Calculated properties

r2SCAN+rVV10 gives C14H18N4O12Zn in P-1 a modulus of rigidity of 8.5 GPa, an E of 22.3 GPa, a Poisson coefficient of 0.31, a density of 1.90 g/cm³, a bulk modulus (K) of 17.4 GPa and a universal elastic anisotropy index of 7.1.
r2SCAN+rVV10 predicts that Cu(C3H4O3N)2·2H2O in #2 has a modulus of rigidity of 9.2 GPa, an E of 24.0 GPa, a Poisson coefficient of 0.30, a density of 2.03 g/cm³, a bulk modulus (K) of 16.9 GPa and a universal elastic anisotropy index of 3.0.
DFT (r2SCAN) gives SrCu6As2 in #123 a modulus of rigidity of 28.7 GPa, an E of 76.9 GPa, a Poisson coefficient of 0.34, a density of 7.14 g/cm³, a bulk modulus (K) of 79.3 GPa and a universal elastic anisotropy index of 3.0.
DFT (r2SCAN) gives SrPt2O6 in #162 a modulus of rigidity of 39.1 GPa, an E of 104 GPa, a Poisson coefficient of 0.33, a density of 7.49 g/cm³, a bulk modulus (K) of 90.8 GPa and a universal elastic anisotropy index of 0.85.
r2SCAN+rVV10 predicts that RhSiTe3 in R-3 has a modulus of rigidity of 20.5 GPa, an E of 52.0 GPa, a Poisson coefficient of 0.27, a density of 6.45 g/cm³, a bulk modulus (K) of 25.8 GPa and a universal elastic anisotropy index of 5.4.
DFT (r2SCAN) gives Sc4HfZr in #15 a modulus of rigidity of 37.4 GPa, an E of 94.7 GPa, a Poisson coefficient of 0.27, a density of 5.15 g/cm³, a bulk modulus (K) of 67.3 GPa and a universal elastic anisotropy index of 0.23.
DFT (r2SCAN) predicts that Nb4Co5As5 in #82 has a modulus of rigidity of 88.1 GPa, an E of 225 GPa, a Poisson coefficient of 0.28, a density of 7.79 g/cm³, a bulk modulus (K) of 170 GPa and a universal elastic anisotropy index of 0.01.
DFT (r2SCAN) predicts that BaNi2Al9 in #191 has a modulus of rigidity of 52.8 GPa, an E of 131 GPa, a Poisson coefficient of 0.24, a density of 3.86 g/cm³, a bulk modulus (K) of 85.9 GPa and a universal elastic anisotropy index of 0.24. When it is measured, the density is 3.8 g/cm³ (single crystal, measured density).
DFT (r2SCAN) gives Ca5Ge4 in C2/m a modulus of rigidity of 33.1 GPa, an E of 79.9 GPa, a Poisson coefficient of 0.21, a density of 3.53 g/cm³, a bulk modulus (K) of 44.4 GPa and a universal elastic anisotropy index of 0.76.
DFT (r2SCAN) predicts that Mn5SiC in #63 has a modulus of rigidity of 97.4 GPa, an E of 235 GPa, a Poisson coefficient of 0.21, a density of 6.69 g/cm³, a bulk modulus (K) of 130 GPa and a universal elastic anisotropy index of 0.27. Experiment gives Mn5SiC (Cmc21) a density of 6.67 g/cm³ (X-ray density, X-ray diffraction).
DFT (r2SCAN) predicts that LaCuAlSi2 in I-4m2 has a modulus of rigidity of 45.8 GPa, an E of 119 GPa, a Poisson coefficient of 0.30, a density of 5.23 g/cm³, a bulk modulus (K) of 96.8 GPa and a universal elastic anisotropy index of 0.28.
DFT (r2SCAN) gives K2PO3F in #62 a modulus of rigidity of 15.0 GPa, an E of 38.9 GPa, a Poisson coefficient of 0.30, a density of 2.59 g/cm³, a bulk modulus (K) of 32.3 GPa and a universal elastic anisotropy index of 0.55.
r2SCAN+rVV10 predicts that C8H11Cl2CuN2 in #2 has a modulus of rigidity of 8.4 GPa, an E of 21.7 GPa, a Poisson coefficient of 0.30, a density of 1.88 g/cm³, a bulk modulus (K) of 16.7 GPa and a universal elastic anisotropy index of 1.7.
DFT (r2SCAN) gives TaAs in #109 a modulus of rigidity of 104 GPa, an E of 264 GPa, a Poisson coefficient of 0.27, a density of 12.2 g/cm³, a bulk modulus (K) of 186 GPa and a universal elastic anisotropy index of 0.52.
DFT (r2SCAN) gives Y6RhSn2 in #189 a modulus of rigidity of 22.0 GPa, an E of 59.2 GPa, a Poisson coefficient of 0.35, a density of 5.81 g/cm³, a bulk modulus (K) of 63.6 GPa and a universal elastic anisotropy index of 2.5.
DFT (r2SCAN) gives Sc3Pt2Au in P4/mmm a modulus of rigidity of 43.4 GPa, an E of 118 GPa, a Poisson coefficient of 0.36, a density of 10.9 g/cm³, a bulk modulus (K) of 138 GPa and a universal elastic anisotropy index of 0.21.